Computed values

| Compound | Case | Method | Nearest-neighbor Nb–C distance (4 C atoms) [Å] | Harmonic niobium–carbon stretch constant for the 4 closest carbon atoms [eV/Å²] |
|---|---|---|---|---|
| beta-silicon carbide | silicon-site niobium, charge +1 | r2SCAN | 2.02 | 15.2 |